Simulation summary

Calculations on KNbS2 [P63/mmc] with DFT-r2SCAN yield a low-frequency dielectric constant of 11.6.